According to DD-r2SCAN, a P-on-O substitution in monoclinic Ga2O3 (on the O site with 4 Ga neighbours at a mean 2.01 Å, and after taking an electron on the O site with 3 Ga neighbours at a mean 1.87 Å, net spin 0 μB at charge +7 and 1 μB at charge +6) (remark: it has rearranged away from the named sites; the same atoms are lower as another defect; one charge is never the lowest (negative U); an unsure charge correction) has a transition level above valence band (+7/+6) of 2.34 eV and a transition level below conduction band (+7/+6) of 3.21 eV.